Computed values

We ran MACE-MPA-0 (machine-learned potential) on tetragonal LuTiSn (P4/nmm, #129) (remark: without LO-TO splitting) and found that its highest-frequency Γ mode without LO–TO splitting is 210 cm^-1. We ran r2SCAN on rhombohedral In₇As₂Sb₅ (R3m, #160) (under uniaxial strain of +0.75% in the [112̄0] direction) and found that its average volume per atom is 33.4 Å3/atom. When tetragonal LuNa₂GaS₄ (I4̄, #82) is calculated with SCAN (remark: doubtful: it includes the strain energy of another functional's geometry), the ΔH_f is -1.45 eV/atom. When rhombohedral Pt₃Au₂ (R3̄m, #166) (strained +3% in shear between [112̄0] and [0001]) is calculated with PBEsol, the frequency of the lowest Γ-point optical mode (negative values denote imaginary frequencies) is 29.44 cm^-1. When tetragonal Ba₂Sc₂O₅ (P4/mmm, #123) is calculated with r2SCAN, the average volume per atom is 15.7 Å3/atom. We ran PET-OMat-S+D3(BJ) (machine-learned potential) on rhombohedral ZrSHCl (R3m, #160) (under uniaxial strain of -1.2% in the [11̄00] direction) and found that its frequency of the lowest Γ-point optical mode (negative values denote imaginary frequencies) is 185.3 cm^-1. We ran r2SCAN on Y2RuSi (Amm2) and found that its average volume per atom is 21.9 Å3/atom. We ran SevenNet-0 (machine-learned potential) on In5PSb4 (I-4) and found that its c44 is 14.57 GPa, its isotropic Poisson ratio (VRH) is 0.355, its estimated Vickers hardness (empirical correlation) is 1.859 GPa, its longitudinal wave velocity of the polycrystalline aggregate is 3.220 km s⁻¹, its transverse wave speed c_T in a polycrystalline solid is 1.527 km s⁻¹ and its Θ_D (elastic) is 157.4 K.